First-principles data

When a (110) slab of cubic VMo in Pm-3m, #221 (thickness t = 10.7 Å) is calculated with PBEsol, the surface energy is 2.98 J/m².
When triclinic Hg10SSeTe8 in P1, #1 is calculated with HSE06, the computed gap between filled and empty levels is 0.050 eV.
We ran SCAN+rVV10 on the point defect Va_Al⁰ (site 1 of 2) in orthorhombic PdAl3 in Pnma, #62 (periodic cell with 32 atoms) and found that its density of states within about 0.4 eV of the Fermi level is 0.290 states/eV per atom.
When a (110) slab of orthorhombic LaGaSe2 in Cmcm, #63 (thickness t = 8.2 Å) is calculated with r²SCAN+rVV10 (remark: doubtful: it includes the strain energy of another functional's geometry), the surface energy is 0.67 J/m².
When the point defect Va_Sc⁰ (next to 1 Co, 4 Pd, 6 Sc and 3 Zn) in rhombohedral Sc4CoPd2Zn in R-3m, #166 (periodic cell with 32 atoms) is calculated with HSE06, the density of states within about 0.4 eV of the Fermi level is 0.444 states/eV per atom.
When trigonal CdHg2Zn5S8 in P3m1, #156 is calculated with HSE06, the computed widest gap near the Fermi level is 1.401 eV and the computed gap between filled and empty levels is 1.401 eV.
When a (110) slab of tetragonal TaN in I41md, #109 (thickness t = 13.3 Å) is calculated with r2SCAN, the ionization energy is 3.16 eV.
We ran PBEsol on orthorhombic In2Ga3As2Sb3 in Imm2, #44 and found that its volume is 28.4 Å³ per atom.
When the point defect Ca_Pb⁰ in orthorhombic CaPtPb2O6 in Cmmm, #65 (periodic cell with 30 atoms) is calculated with r2SCAN, the density of states within about 0.4 eV of the Fermi level is 0.492 states/eV per atom.
When the point defect Be_Cu (site 2 of 2) in enargite-type Cu3SbS4 (1 out of 12) is calculated with r²SCAN+SOC (remark: doubtful: it includes the strain energy of another functional's geometry), the substitution energy is -1.13 eV.
We ran HSEsol on hexagonal Mg4LaCu in P-62m, #189 and found that its density of states within about 0.4 eV of the Fermi level is 0.519 states/eV per atom.
We ran MACE-MPA-0 (machine-learned potential) on tetragonal MgB2S4 in I4/m, #87 and found that its elastic constant C44 is 26.63 GPa, its Poisson's ratio (Hill average) is 0.202, its longitudinal speed of sound in a polycrystal is 5.840 km/s, its transverse speed of sound in a polycrystal is 3.570 km/s and its elastic Debye temperature is 451.0 K.